Calculated properties

When a complex of C on a lattice site and an interstitial Ni atom in Si (charge 0, atom: Ni with 7 Si at 2.26 to 2.92 Å, part of the defect) is calculated with r2SCAN ΔSCF (remark: such values missed their lab check, which had only other elements; one k-point can split like atoms by about 0.3 eV), the Ni 2p XPS chemical shift vs. interstitial Ni (q = 0) is 0.14 eV, the initial-state Ni 2p binding-energy shift with respect to the Ni interstitial with charge 0 is 0.20 eV and the final-state contribution to the Ni 2p core-level shift relative to interstitial Ni in charge state 0 is -0.06 eV.